According to r2SCAN+rVV10, Bi4SeS2 (R-3m) has a total magnetic moment per atom of 0.00 Bohr magnetons per atom. According to r2SCAN+rVV10, CdCN<sub>2</sub> (R-3m) has a total magnetic moment per atom of 0.00 Bohr magnetons per atom. According to HSE06 hybrid DFT, SrTi<sub>2</sub>O<sub>5</sub> (Pmmn) has a total magnetic moment per atom of 0.00 Bohr magnetons per atom. According to r2SCAN+rVV10, In<sub>2</sub>SbP (P-4m2) has a total magnetic moment per atom of 0.00 Bohr magnetons per atom. According to r2SCAN meta-GGA, LaPtAl<sub>4</sub> (Pmma) has a total magnetic moment per atom of 0.00 Bohr magnetons per atom. At the r2SCAN meta-GGA level, CaBeP (P63/mmc) shows a total magnetic moment per atom of 0.00 Bohr magnetons per atom. At the r2SCAN+D4 level, TeF<sub>4</sub> (P2<sub>1</sub>2<sub>1</sub>2<sub>1</sub>) shows a total magnetic moment per atom of 0.00 Bohr magnetons per atom. At the r2SCAN meta-GGA level, cubic Sc<sub>2</sub>O<sub>3</sub> shows a total magnetic moment per atom of 0.00 Bohr magnetons per atom. At the r2SCAN+rVV10 level, Bi<sub>3</sub>Se<sub>4</sub>Br (C2/m) shows a total magnetic moment per atom of 0.00 Bohr magnetons per atom. At the r2SCAN meta-GGA level, Y<sub>2</sub>RuGa<sub>4</sub>Ge<sub>2</sub> (I4/mmm) shows a total magnetic moment per atom of 0.00 Bohr magnetons per atom. At the GGA-PBEsol level, La3Ni2Ge2 (Pbcm) shows a total magnetic moment per atom of 0.00 Bohr magnetons per atom. According to r2SCAN meta-GGA, Li2ThCl6 (P-31m) has a total magnetic moment per atom of 0.00 Bohr magnetons per atom. At the r2SCAN+rVV10 level, CdClF (P4/nmm) shows a total magnetic moment per atom of 0.00 Bohr magnetons per atom. According to r2SCAN+U, quadruple perovskite SrCu<sub>3</sub>Sn<sub>4</sub>O<sub>12</sub> has a total magnetic moment per atom of 0.15 Bohr magnetons per atom. At the r2SCAN meta-GGA level, Y<sub>6</sub>WO<sub>12</sub> (R-3) shows a total magnetic moment per atom of 0.00 Bohr magnetons per atom. According to r2SCAN meta-GGA, BaMn2Ru4O11 (C2/c) has a total magnetic moment per atom of 0.11 Bohr magnetons per atom. According to r2SCAN meta-GGA, tarbuttite (Zn<sub>2</sub>(PO<sub>4</sub>)(OH)) has a total magnetic moment per atom of 0.00 Bohr magnetons per atom. At the r2SCAN meta-GGA level, Nb<sub>5</sub>Ir (Cmmm) shows a total magnetic moment per atom of 0.00 Bohr magnetons per atom. At the r2SCAN meta-GGA level, Zr<sub>4</sub>Si<sub>3</sub>Sb<sub>5</sub> (P-4m2) shows a total magnetic moment per atom of 0.00 Bohr magnetons per atom. According to r2SCAN meta-GGA, Mg3FeAl3Ge2 (P-62m) has a total magnetic moment per atom of 0.00 Bohr magnetons per atom. At the PBE0 level, PbZrO4 (P2/c) shows a total magnetic moment per atom of 0.00 Bohr magnetons per atom. At the r2SCAN meta-GGA level, NaCdPO4 (Pnma) shows a total magnetic moment per atom of 0.00 Bohr magnetons per atom. According to GGA-PBEsol, Zr<sub>4</sub>CN (Imma) (remark: the magnetic order is undecided) has a total magnetic moment per atom of 0.05 Bohr magnetons per atom. According to r2SCAN+rVV10, ThAsSe (P4/nmm) has a total magnetic moment per atom of 0.00 Bohr magnetons per atom. According to GGA-PBEsol, Co5Ga6 (Immm) has a total magnetic moment per atom of 0.00 Bohr magnetons per atom. At the r2SCAN meta-GGA level, Fe3InSi2 (P6/mmm) shows a total magnetic moment per atom of 0.00 Bohr magnetons per atom. According to GGA-PBEsol, V<sub>2</sub>Si (Pnma) has a total magnetic moment per atom of 0.00 Bohr magnetons per atom. At the r2SCAN meta-GGA level, KN5 (Cmcm) shows a total magnetic moment per atom of 0.00 Bohr magnetons per atom. At the HSE06 hybrid DFT level, wurtzite MgTe (P63mc) shows a total magnetic moment per atom of 0.00 Bohr magnetons per atom. At the r2SCAN meta-GGA level, Nd<sub>2</sub>Co<sub>2</sub>SiC (Immm) (remark: 4f moments left out) shows a total magnetic moment per atom of 0.00 Bohr magnetons per atom. According to r2SCAN meta-GGA, HfTa3N6 (P21/m) has a total magnetic moment per atom of 0.00 Bohr magnetons per atom. At the r2SCAN meta-GGA level, NbMoC (Fdd2) shows a total magnetic moment per atom of 0.00 Bohr magnetons per atom.